{"formula": "protolysis reaction Ti(CH₃)Cl₃(g) + (CH₃)₃CNH₂(g) → Ti((CH₃)₃CNH)(CH₃)Cl₂(g) + HCl(g)", "xc": "ωB97X-D3(BJ)", "bond length r(Ti–Cl) (reactant 1, reacting bond) [Å]": 2.17, "MBO of the reacting Ti–Cl bond in reactant 1": 1.15, "Hirshfeld charge q_Ti in reactant 1 [e]": 0.45, "length of the reacting H–N bond in the second reactant [Å]": 1.02, "H–N Mayer bond order in the second reactant (reacting bond)": 0.99}
{"formula": "gas-phase metathesis of Ti(CH₃)Cl₃ with SiH₃N(CH₃)₂ to form Ti(N(CH₃)₂)(CH₃)Cl₂ and SiH₃Cl", "xc": "ωB97X-D3(BJ)", "bond length r(Ti–Cl) (reactant 1, reacting bond) [Å]": 2.17, "MBO of the reacting Ti–Cl bond in reactant 1": 1.15, "Hirshfeld charge q_Ti in reactant 1 [e]": 0.45, "length of the reacting Si–N bond in the second reactant [Å]": 1.72, "Si–N Mayer bond order in the second reactant (reacting bond)": 1.11, "q_Hirshfeld(Si) in reactant 2 [e]": 0.34}
{"formula": "reactant complex of the gas-phase ligand exchange Ti(N(CH3)2)2Cl2 + SiH3N(CH3)2 → Ti(N(CH3)2)3Cl + SiH3Cl", "case": "singlet state", "xc": "ωB97X-D3(BJ)", "r(Ti–Cl) of the scissile bond [Å]": 2.31, "Mayer bond order of the reaction's scissile Ti–Cl bond": 0.93, "r(Si–N) of the scissile bond [Å]": 1.78, "Mayer bond order of the reaction's scissile Si–N bond": 0.88, "d(Ti–N) for the bond formed by the reaction [Å]": 2.44, "Mayer bond order of the Ti–N bond formed in the reaction": 0.25}
{"formula": "the reactant complex of the gas-phase protolysis Ti(CH3)Cl3 + CH3OH → Ti(CH3O)(CH3)Cl2 + HCl", "case": "singlet", "xc": "ωB97X-D3(BJ)", "r(Ti–Cl) of the scissile bond [Å]": 2.25, "Mayer bond order of the reaction's scissile Ti–Cl bond": 0.98, "r(H–O) of the scissile bond [Å]": 0.97, "Mayer bond order of the reaction's scissile H–O bond": 0.93, "d(Ti–O) for the bond formed by the reaction [Å]": 2.23, "Mayer bond order of the Ti–O bond formed in the reaction": 0.30}